Crystal  Functional  Remark  E_f (vs. Al(s), CH4(g), HI(g), H2(g)) [eV]
AlCpI adsorbed on Al-terminated γ-TiAl(110)  RPBE//rev-vdW-DF2  the same calculation in rev-vdW-DF2 missed its lab check  4.76